Calculated properties

zincblende boron nitride, B vacancy defect adjacent to Si incorporated on the B sublattice, charge +1, spin 3/2, about Cs symmetry, nucleus: B with 4 N at 1.52 to 1.57 Å, 4.13 Å from the atom with the most spin, mean of 2 alike
functional: PBEsol on HSE06 geometries
isotropic hyperfine parameter a for ¹¹B: -4.64 MHz
b(¹¹B) (A∥ = a + 2b): 0.95 MHz
nuclear quadrupole coupling constant of ¹¹B: 0.47 MHz
N↑ − N↓ in the atom's Voronoi cell: 0.002 electrons